First-principles data

Formula, Space group, Functional, Result
MoW2Sn6, "C222, no. 21", PET-OMAD-S (machine-learned potential), heat of formation 0.31 eV atom⁻¹
CdPTe3, "C2/m, no. 12", PBE+D3(BJ), V/N 29.9 Å³/atom